crystal, space group, functional, result
CsPb2PuO6, "R3, No. 146", r2SCAN, electron mass (in the ab plane) 12 m_e
Ba3Cr2H12, P-3m1, r2SCAN, electron mass (in the ab plane) 1.3 m_e
TlTmSnBr6, "P312, No. 149", r2SCAN+rVV10, electron mass (in the ab plane) 1.4 m_e; electron mass (along c) 1.1 m_e
SrBiPuO6, "P-31c, No. 163", r2SCAN, electron mass (in the ab plane) 15 m_e
VAsO2Br, "P2_1/m, No. 11", r2SCAN+U, electron mass (at 4° from the normal to the ab plane) 1.2 m_e; electron mass (along b) 1.5 m_e; electron mass (at 4° from a) 2.2 m_e
RbGa3Br8, "C2/m, No. 12", r2SCAN+rVV10, electron mass (along b) 0.69 m_e; electron mass (at 13° from [101]) 1.8 m_e; electron mass (at 14° from [10−1]) 11 m_e
SiPI, "Pca2_1, No. 29", r2SCAN+rVV10, electron mass (along c) 0.38 m_e; electron mass (along a) 1.2 m_e; electron mass (along b) 1.8 m_e
Cs3Cd2PaO6, "P-3m1, No. 164", r2SCAN, electron mass (in the ab plane) 0.88 m_e; electron mass (along c) 2.0 m_e
C4H7ONICl, "P-1, No. 2", r2SCAN+rVV10, electron mass (at 16° from [1−1−1]) 3.8 m_e; electron mass (at 21° from the normal to the bc plane) 14 m_e
C22H14F2, P-1, r2SCAN+rVV10, electron mass (at 3° from a) 1.9 m_e; electron mass (at 5° from the normal to the ac plane) 10 m_e; electron mass (normal to the ab plane) 40 m_e
AgNb4O9(AsO4), "Cmcm, No. 63", r2SCAN, electron mass (along c) 0.54 m_e; electron mass (along b) 1.4 m_e; electron mass (along a) 7.5 m_e
C8H17ClF2N3O2P, P-1, r2SCAN+rVV10, electron mass (at 13° from a) 20 m_e; electron mass (at 13° from the normal to the ab plane) 32 m_e